{"compound": "CdI2O2Pb2", "space_group": "No. 12", "system": "2D sheet, 1 monolayer", "method": "rVV10", "electron affinity [eV]": 3.31}
{"compound": "K4MgCdSn2", "space_group": "P-6m2", "system": "(11-20) surface, 10.4 Å film", "method": "DFT (r2SCAN)", "calculated band gap [eV]": 0.32}
{"compound": "Mg3SSe2", "space_group": "Immm", "system": "(100) surface, 9.5 Å film", "method": "hybrid DFT (HSE06)", "surface energy [J/m2]": 0.86}
{"compound": "Ge2As2Te5", "space_group": "P-3m1", "system": "V substituting for Ge, 1 in 8", "method": "mTASK", "calculated widest gap near the Fermi level [eV]": 0.241, "calculated gap between filled and empty levels [eV]": 0.241}
{"compound": "Al2Cu2Se3Te", "space_group": "No. 5", "system": "substitutional phosphorus on the selenium site (site 2 of 2), substitution level 1/12", "method": "r2SCAN+SOC", "remark": "doubtful: it includes the strain energy of another functional's geometry", "substitution energy [eV]": 1.17}
{"compound": "Al3MnSi2Zr3", "space_group": "No. 189", "system": "neutral antisite zirconium on the silicon sublattice, calculated in a cell of 27 atoms", "method": "hybrid DFT (HSE06)", "density of states within about 0.4 eV of the Fermi level [states/eV per atom]": 0.323}
{"compound": "orthorhombic beryllium silicon nitride", "system": "(100) surface plane, d_slab = 7.5 Å", "method": "hybrid DFT (HSE06)", "surface energy [J/m2]": 2.55}
{"compound": "Cu3V2O8", "space_group": "P21/c", "system": "Se substituting for O (site 2 of 4), 1 in 16", "method": "B3PW91", "remark": "not the ground state", "calculated gap between filled and empty levels [eV]": 1.986, "net spin moment of the cell [μB]": 5.996, "largest spin moment on one atom [μB]": 0.706}